Q: What does LC-ωPBE-D3(BJ)/SMD//B3LYP-D4 give for the aqueous cleavage of the Si-O bond of Si(OH)2-O in the ring Si(OH)2O(SiH2O)4 (a cluster model of SiO2) by HF2⁻ (with 3 extra explicit water molecules and 1 M etchant, via an associative route) (remark: this method missed its lab check; the change with temperature is unreliable)?
A: The decadic logarithm of the Eyring–Polanyi rate per bond in s⁻¹ at 80 °C with etchant at 1 mol dm⁻³ is 3.2.

Q: What does r2SCAN+rVV10//rev-vdW-DF2 give for SiH2Cl2* on Co/Si-terminated CoSi(100) precovered with 8.5 Cl*/nm² (slab area 1.17 × 10⁻¹⁴ cm² per cell) (remark: the same calculation in rev-vdW-DF2 missed its lab check on clean surfaces; the surface itself rearranges; it may split as it lands; the slab's lower magnetic state isn't used)?
A: The adsorption energy (negative values indicate binding) is -0.33 eV.